Simulation summary

Within r2SCAN meta-GGA, La4Al2S [C2/m] is found to have a net moment of 0.14 μB/atom. Ti2SiAs3 [P-4m2] was studied in r2SCAN meta-GGA, where its mean Bader charge (Ti) equals 1.42 e, its mean Bader charge (Si) equals -0.06 e and its mean Bader charge (As) equals -0.93 e. Within r2SCAN meta-GGA, Sr2Pt6SiSb [C2/m] (remark: metallic, and in good metals electrons carry most of the heat) is found to have a bulk over shear modulus of 2.77, a longitudinal sound speed of 3.68 km/s, a transverse sound speed of 1.82 km/s, a mean sound speed of 2.04 km/s, a Debye temperature of 218 K and a minimum lattice thermal conductivity of 0.52 W/(m K). SnBi [P4/nmm] was studied in r²SCAN+rVV10, where its field gradient Vzz (Bi) equals -13.0 ×10²¹ V/m², its field gradient's asymmetry (Bi) equals 0.00, its quadrupole coupling size (Bi) equals 133 MHz and its highest NQR line (Bi) equals 22.1 MHz. Within r2SCAN meta-GGA, HfTiPdCu [P4mm] is found to have a states at Fermi level with spin-orbit coupling of 0.53 per eV per atom. Within r2SCAN meta-GGA, Li6NBr3 [P2_1/c] is found to have a mean Bader basin volume (Li) of 3.9 Å³, a mean Bader basin volume (N) of 30.6 Å³ and a mean Bader basin volume (Br) of 41.2 Å³. Within r2SCAN meta-GGA, Pd2CuIn [I4/mmm] is found to have a states at the Fermi level per eV per atom of its element (Pd 4d) of 0.14, a states at the Fermi level per eV per atom of its element (Cu 3d) of 0.10, a states at the Fermi level per eV per atom of its element (In 5s) of 0.065 and a states at the Fermi level per eV per atom of its element (In 5p) of 0.33. Within r2SCAN meta-GGA, Sr2BeGe2O7 [P-42_1m] is found to have a gap slope with pressure of 43.8 meV/GPa, a calculated gap slope with log volume of -4.42 eV and a hydrostatic bulk modulus of 101 GPa.